DFT results

Ag1 In1, (100)-oriented film, about 13 Å thick (on the ordered crystal's own axes), with Sn for the outermost In
functional: HSE06 hybrid DFT
work function φ: 4.02 eV

La1 Pd4 Sn2(100) slab (space group P42/mnm), 8.0 Å film
functional: r2SCAN meta-GGA
work function φ: 3.85 eV